When a substrate-free Hf0.5Zr0.5O2 film 2 cation layers thick, cut parallel to the (001) plane of the monoclinic P21/c crystal (Hf and Zr in alternate planes, bare) is calculated with r²SCAN+rVV10 (remark: not checked against measurements; it may have no barrier to the lower form; only metastable; the k-mesh can miss a band edge), the IE (higher-E_vac face) is 7.22 eV, the IE (lower-E_vac face) is 7.13 eV, the electron affinity χ on the side with the higher vacuum level is 3.39 eV, the electron affinity E_ea of the termination with the lower vacuum energy is 3.30 eV and the computed band gap (counting any surface states) is 3.83 eV. We ran one-shot HSE06 on r²SCAN+rVV10 orbitals and geometries on a substrate-free HfO2 film with a thickness of 6 cation layers, cut parallel to the (001) plane of the polar Pca21 crystal (polar axis c, with 4 H2O taken up on each face and 1 × (H⁺ taken off on the positive face and H⁺ added on the negative face) per 26 Å² cell) (remark: not checked against measurements; some molecules are loosely bound and turn easily; sensitive to the arrangement of H; the k-mesh can miss a band edge) and found that its IP of the P+ surface is 7.36 eV, its E_vac − E_VBM at the negative polar surface is 7.41 eV, its electron affinity of the positive polar surface is 1.20 eV, its electron affinity χ of the negatively poled surface is 1.24 eV and its computed band gap (counting any surface states) is 6.17 eV. When a substrate-free ZrO2 film with a thickness of 5 cation layers, cut parallel to the (111) plane of the polar Pca21 crystal (polar axis c, bare) is calculated with r²SCAN+rVV10 (remark: not checked against measurements; the k-mesh can miss a band edge), the IP of the P+ surface is 5.73 eV, the E_vac − E_VBM at the negative polar surface is 7.17 eV, the electron affinity of the positive polar surface is 2.84 eV, the electron affinity χ of the negatively poled surface is 4.28 eV and the computed band gap (counting any surface states) is 2.89 eV.